DFT results

Within a calculation of the electrons' pair interaction (RPA screening on LDA's bands, with Morel-Anderson retardation), intermetallic Rh2Pd3 (R-3m) is found to have a Coulomb repulsion μ* for phonons of 25 meV of 0.17.